| formula | space group | case | theory | remark | change in relaxed cleavage energy per nickel atom (energy of segregation from the crystal to the cleaved surface, negative means embrittlement) [eV] | relative change in relaxed cleavage energy compared with the pristine crystal [%] |
|---|---|---|---|---|---|---|
| Cu | Fm-3m | cleavage through a sheet of Ni on Cu sites in the (100) plane, 3.92 Ni per nm² or 1 per 4 primitive cells of the plane, neutral cell, cut between atomic planes 1.79 Å apart | r2SCAN meta-GGA | this method missed its lab check | 0.38 | 6.9 |